Calculations on BiCuI4 (space group P4122) with HSE06 hybrid DFT yield a calculated direct gap E_g^dir of 2.36 eV and a calculated band gap including spin-orbit coupling of 1.60 eV.